Computed values

| formula | symmetry | functional | hull distance [meV per atom] | atomisation energy per atom [eV per atom] | D_calc [g/cm³] | formation energy with SOC [eV per atom] |
|---|---|---|---|---|---|---|
| Tl₃Pb₂NbS₆ | C2/m, No. 12 | r²SCAN+rVV10 | 6 | 3.94 | 7.18 | -0.656 |